Y₃Au₂Ge [P4/mmm]
functional: PET-MAD-S 1.6 (machine-learned potential)
E_f: -0.9 eV/atom

TiZrSSe₃ [P3m1]
functional: MACE-MPA-0 (machine-learned potential)
remark: doubtful: it includes the strain energy of another functional's geometry
E_f: -1.3 eV/atom

HfWS₂Te₂ [P6̄m2]
functional: HSE
remark: doubtful: it includes the strain energy of another functional's geometry
E_f: -0.8 eV/atom

MgZn2O3 [Immm]
functional: DFT-LDA
remark: doubtful: it includes the strain energy of another functional's geometry
E_f: -2.0 eV/atom